With r2SCAN meta-GGA, we obtain for Ba1 Pd1 Te1 (P63/mmc) a net magnetization of 0.00 μB/atom.

Calculations on AcPdBi (F-43m) with r2SCAN+rVV10 yield a formation enthalpy of -1.03 eV per atom.

Calculations on Ag1 F8 Ru1 (Fd-3m) with DFT (PBE) yield a net magnetization of 0.10 μB/atom.

With r2SCAN meta-GGA, we obtain for Be11 Ni2 Ti5 (R-3m) a net magnetization of 0.26 μB/atom.